First-principles data

PBEsol on HSE06 geometries run on β-Si3N4 (P63/m, #176), Ti-C pair (Ti_Si–C_Si), charge +1, spin 1/2, about C1 symmetry, nucleus: Ti with 4 N at 1.85 to 1.97 Å, part of the defect, 3.33 Å from the atom with the most spin (remark: transition-metal guests' couplings missed their lab check) finished: ⁴⁷Ti isotropic hyperfine coupling constant = 0.74 MHz, A_dip(⁴⁷Ti) (A∥ = A_iso + 2A_dip) = 0.22 MHz
r²SCAN on HSE06 geometries run on ordered Hf0.5Zr0.5O2 (Pc, #7), Ti-Al pair (Ti_Hf–Al_Zr), polar orthorhombic phase, Hf and Zr in alternate (001) planes, charge 0, spin 1/2, about C1 symmetry, nucleus: Ti with 7 O at 1.89 to 2.60 Å, part of the defect, 3.21 Å from the atom with the most spin (remark: transition-metal guests' couplings missed their lab check; a lower, rearranged state exists; in a test radical the isotropic part was over 25% off the all-electron value) finished: ⁴⁷Ti isotropic hyperfine coupling constant = 0.47 MHz, A_dip(⁴⁷Ti) (A∥ = A_iso + 2A_dip) = -0.16 MHz
HSE06 run on HfSiO4 (I41/amd), Ti on Hf's site, charge -1, spin 1/2, about D2d symmetry, nucleus: Ti with 8 O at 2.12 to 2.27 Å, part of the defect and with the most spin (remark: transition-metal guests' couplings missed their lab check; much of the isotropic part may be the PAW potential's error; the orbital term is left out, and may be large) finished: ⁴⁷Ti isotropic hyperfine coupling constant = 46.6 MHz
HSE06 run on rutile (TiO2), Ir substituting for Ti (Ir_Ti), charge 0, spin 1/2, about C2h symmetry, nucleus: Ti with 6 O at 1.92 to 1.99 Å, 3.59 Å from the atom with the most spin, mean of 4 alike (remark: hardly checked against measurements for such a metal) finished: ⁴⁷Ti isotropic hyperfine coupling constant = 0.50 MHz, A_dip(⁴⁷Ti) (A∥ = A_iso + 2A_dip) = -0.12 MHz